Calculated properties

Q: What does WC give for PdCu7 in Pmmm?
A: The average DOS within approximately ±0.4 eV of the Fermi level is 0.295 states/eV per atom.

Q: What does rSCAN give for a substitutional Ta impurity at the Lu site (Ta_Lu) in L12 LuGa3 (with 12.5% tantalum) (remark: doubtful: the k-mesh, or the interpolation on it, may be too coarse)?
A: The average DOS within approximately ±0.4 eV of the Fermi level is 0.280 states/eV per atom.